DFT results

CePt2RhB in P4/mmm, #123
functional: PBEsol+SOC
largest spin moment on one atom: 0.473 μB
largest orbital moment on one atom, in size: 0.433 μB

NaCuMnSe2 in Cm, #8
functional: r2SCAN+rVV10
largest spin moment on one atom: 4.264 μB